Task: estimate the transition-state theory on optB88-vdW//r2SCAN+rVV10 result for methoxo(methyl)bis(methylcyclopentadienyl)hafnium adsorbed on a full inhibitor layer of acetylacetone (enol) (bound by Hacac → C5H7O2* + ½ H2; 2.7 per nm²), less one molecule per cell, on bare W(110) (1.48 nm² cell) (remark: not checked against measurements; with estimated vibrations).
Answer: kB T² d ln k_des/dT for molecular desorption at 250 °C 1.46 eV, log10 of the molecular desorption rate constant in s⁻¹ at 150 °C 3.6, log10 of the molecular desorption rate constant in s⁻¹ at 250 °C 7.0 and log10 of the molecular desorption rate constant in s⁻¹ at 350 °C 9.2

Q: What does r2SCAN+rVV10 give for PCl3 adsorbed on bare α-Al2O3(0001) (coverage 0.73 per nm², intact) (remark: not checked against measurements; at best metastable, as a reacted form is lower in r2SCAN+rVV10)?
A: The adsorption energy (negative if bound) is -0.82 eV.